crystal, symmetry, system, functional, remark, result
NbGa3, I4/mmm, -, DFT-r2SCAN, doubtful, phonon-induced electrical resistivity parallel to the basal plane at 300 K 24.58 μΩ·cm; phonon contribution to the c-axis resistivity at 300 K 25.96 μΩ·cm; λ_ep 0.112; electron MFP at 300 K 28.39 nm
trigonal BaSi2, P-3m1, -, DFT-PBEsol, -, phonon-induced electrical resistivity parallel to the basal plane at 300 K 22.88 μΩ·cm; phonon contribution to the c-axis resistivity at 300 K 41.68 μΩ·cm; λ_ep 0.420; electron MFP at 300 K 7.841 nm
CaAl4, "I4/mmm, no. 139", -, DFT-r2SCAN, -, phonon-induced electrical resistivity parallel to the basal plane at 300 K 18.24 μΩ·cm; phonon contribution to the c-axis resistivity at 300 K 45.56 μΩ·cm; λ_ep 0.411; electron MFP at 300 K 8.952 nm
Y2LiSi2, P4/mbm, -, DFT-PBEsol, -, phonon-induced electrical resistivity parallel to the basal plane at 300 K 38.39 μΩ·cm; phonon contribution to the c-axis resistivity at 300 K 102.4 μΩ·cm; λ_ep 0.407; electron MFP at 300 K 4.356 nm
Ca2Sb, "P4/nmm, no. 129", -, DFT-PBEsol, doubtful, phonon-induced electrical resistivity parallel to the basal plane at 300 K 124.7 μΩ·cm; phonon contribution to the c-axis resistivity at 300 K 262.1 μΩ·cm; λ_ep 0.660; electron MFP at 300 K 2.234 nm
HfTiCu, "P4/nmm, no. 129", -, DFT-r2SCAN, -, phonon-induced electrical resistivity parallel to the basal plane at 300 K 28.04 μΩ·cm; phonon contribution to the c-axis resistivity at 300 K 56.08 μΩ·cm; λ_ep 0.307; electron MFP at 300 K 6.335 nm
TiAg2In, "P4mm, no. 99", -, DFT-r2SCAN, -, phonon-induced electrical resistivity parallel to the basal plane at 300 K 22.24 μΩ·cm; phonon contribution to the c-axis resistivity at 300 K 21.56 μΩ·cm; λ_ep 0.328; electron MFP at 300 K 6.707 nm
CaLaZnCu, "P3m1, no. 156", -, DFT-r2SCAN, -, phonon-induced electrical resistivity parallel to the basal plane at 300 K 94.27 μΩ·cm; phonon contribution to the c-axis resistivity at 300 K 60.26 μΩ·cm; λ_ep 0.334; electron MFP at 300 K 5.127 nm
LaV2Si2C, "P4/mmm, no. 123", constrained to the LaMo2Si2C lattice, DFT-PBEsol, -, phonon-induced electrical resistivity parallel to the basal plane at 300 K 42.82 μΩ·cm; phonon contribution to the c-axis resistivity at 300 K 58.55 μΩ·cm; λ_ep 0.274; electron MFP at 300 K 4.975 nm
HfVAl2, "P4/mmm, no. 123", -, DFT-r2SCAN, -, phonon-induced electrical resistivity parallel to the basal plane at 300 K 20.14 μΩ·cm; phonon contribution to the c-axis resistivity at 300 K 21.18 μΩ·cm; λ_ep 0.387; electron MFP at 300 K 6.740 nm
ordered W0.375Mo0.625, "P-4m2, no. 115", constrained to the Ta3Mo5 lattice, DFT-r2SCAN, -, phonon-induced electrical resistivity parallel to the basal plane at 300 K 8.091 μΩ·cm; phonon contribution to the c-axis resistivity at 300 K 7.929 μΩ·cm; λ_ep 0.346; electron MFP at 300 K 12.05 nm
Rh3Mg2In, P4/mmm, -, DFT-r2SCAN, -, phonon-induced electrical resistivity parallel to the basal plane at 300 K 4.392 μΩ·cm; phonon contribution to the c-axis resistivity at 300 K 5.457 μΩ·cm; λ_ep 0.144; electron MFP at 300 K 23.30 nm
Y2SiS, I41/amd, -, DFT-r2SCAN, doubtful, phonon-induced electrical resistivity parallel to the basal plane at 300 K 33.57 μΩ·cm; phonon contribution to the c-axis resistivity at 300 K 31.68 μΩ·cm; λ_ep 0.121; electron MFP at 300 K 18.93 nm
V6CO2, P-31m, on the lattice of Ti6CO2, DFT-PBEsol, doubtful, phonon-induced electrical resistivity parallel to the basal plane at 300 K 117.7 μΩ·cm; phonon contribution to the c-axis resistivity at 300 K 53.25 μΩ·cm; λ_ep 0.766; electron MFP at 300 K 1.453 nm
MoN (molybdenum mononitride), "P6_3/mmc, no. 194", 4.5 GPa, DFT-r2SCAN, -, phonon-induced electrical resistivity parallel to the basal plane at 300 K 12.51 μΩ·cm; phonon contribution to the c-axis resistivity at 300 K 52.29 μΩ·cm; λ_ep 0.699; electron MFP at 300 K 4.961 nm
TaPdCu, "P-6m2, no. 187", constrained to the TaNiCu lattice, DFT-r2SCAN, -, phonon-induced electrical resistivity parallel to the basal plane at 300 K 16.53 μΩ·cm; phonon contribution to the c-axis resistivity at 300 K 11.92 μΩ·cm; λ_ep 0.542; electron MFP at 300 K 5.895 nm
Ni6Ge2Si, "P-62m, no. 189", biaxially strained by -1% in the (0001) plane, DFT-PBEsol, -, phonon-induced electrical resistivity parallel to the basal plane at 300 K 21.99 μΩ·cm; phonon contribution to the c-axis resistivity at 300 K 14.87 μΩ·cm; λ_ep 0.258; electron MFP at 300 K 8.842 nm
LaMg2Ag4, "I4/mmm, no. 139", constrained to the SrMg2Ag4 lattice, DFT-PBEsol, -, phonon-induced electrical resistivity parallel to the basal plane at 300 K 20.22 μΩ·cm; phonon contribution to the c-axis resistivity at 300 K 17.53 μΩ·cm; λ_ep 0.420; electron MFP at 300 K 7.408 nm
Nb3Ta2Mo4, P-3m1, -, DFT-r2SCAN, -, phonon-induced electrical resistivity parallel to the basal plane at 300 K 8.521 μΩ·cm; phonon contribution to the c-axis resistivity at 300 K 10.22 μΩ·cm; λ_ep 0.363; electron MFP at 300 K 10.19 nm
LaPd2Cd, "R-3m, no. 166", -, DFT-r2SCAN, -, phonon-induced electrical resistivity parallel to the basal plane at 300 K 16.11 μΩ·cm; phonon contribution to the c-axis resistivity at 300 K 44.91 μΩ·cm; λ_ep 0.381; electron MFP at 300 K 7.189 nm
LaSiAl, P63/mmc, on the lattice of LaGaAl, DFT-PBEsol, -, phonon-induced electrical resistivity parallel to the basal plane at 300 K 31.24 μΩ·cm; phonon contribution to the c-axis resistivity at 300 K 54.62 μΩ·cm; λ_ep 0.189; electron MFP at 300 K 11.60 nm
ordered Mg1.5Zn0.5PtSi, "P3m1, no. 156", -, DFT-r2SCAN, -, phonon-induced electrical resistivity parallel to the basal plane at 300 K 13.91 μΩ·cm; λ_ep 0.681; electron MFP at 300 K 10.45 nm
Ta2NbIn, "P4/mmm, no. 123", -, DFT-r2SCAN, -, phonon-induced electrical resistivity parallel to the basal plane at 300 K 24.40 μΩ·cm; phonon contribution to the c-axis resistivity at 300 K 45.96 μΩ·cm; λ_ep 0.351; electron MFP at 300 K 6.146 nm
LaRuIn5, "P4/mmm, no. 123", -, DFT-r2SCAN, -, phonon-induced electrical resistivity parallel to the basal plane at 300 K 18.33 μΩ·cm; phonon contribution to the c-axis resistivity at 300 K 22.15 μΩ·cm; λ_ep 0.299; electron MFP at 300 K 9.634 nm
W2MoSi, "P4_2/mmc, no. 131", constrained to the V2MoSi lattice, DFT-PBEsol, -, phonon-induced electrical resistivity parallel to the basal plane at 300 K 9.039 μΩ·cm; phonon contribution to the c-axis resistivity at 300 K 10.18 μΩ·cm; λ_ep 0.370; electron MFP at 300 K 10.01 nm
Ni2InSn, P63/mmc, -, DFT-r2SCAN, -, phonon-induced electrical resistivity parallel to the basal plane at 300 K 6.778 μΩ·cm; phonon contribution to the c-axis resistivity at 300 K 15.18 μΩ·cm; λ_ep 0.207; electron MFP at 300 K 16.02 nm
PdAl4Si, "R-3m, no. 166", -, DFT-r2SCAN, -, phonon-induced electrical resistivity parallel to the basal plane at 300 K 11.76 μΩ·cm; phonon contribution to the c-axis resistivity at 300 K 30.17 μΩ·cm; λ_ep 0.493; electron MFP at 300 K 9.484 nm
Hf3ZrCN3, "P4/mmm, no. 123", -, DFT-r2SCAN, -, phonon-induced electrical resistivity parallel to the basal plane at 300 K 16.38 μΩ·cm; phonon contribution to the c-axis resistivity at 300 K 25.69 μΩ·cm; λ_ep 0.743; electron MFP at 300 K 5.217 nm
Pt3Pd5, R-3m, on the lattice of Pt3Ag5, DFT-r2SCAN, -, phonon-induced electrical resistivity parallel to the basal plane at 300 K 19.17 μΩ·cm; phonon contribution to the c-axis resistivity at 300 K 22.16 μΩ·cm; λ_ep 0.578; electron MFP at 300 K 3.813 nm
NbCu2Ag, "P4/mmm, no. 123", -, DFT-PBEsol, doubtful, phonon-induced electrical resistivity parallel to the basal plane at 300 K 17.53 μΩ·cm; phonon contribution to the c-axis resistivity at 300 K 40.55 μΩ·cm; λ_ep 0.645
Sr2PdAl, "R3m, no. 160", -, DFT-r2SCAN, -, phonon-induced electrical resistivity parallel to the basal plane at 300 K 24.11 μΩ·cm; phonon contribution to the c-axis resistivity at 300 K 39.60 μΩ·cm; λ_ep 0.366; electron MFP at 300 K 6.557 nm
V2CuGa, "P4/mmm, no. 123", -, DFT-r2SCAN, -, phonon-induced electrical resistivity parallel to the basal plane at 300 K 13.79 μΩ·cm; phonon contribution to the c-axis resistivity at 300 K 29.51 μΩ·cm; λ_ep 0.385; electron MFP at 300 K 5.543 nm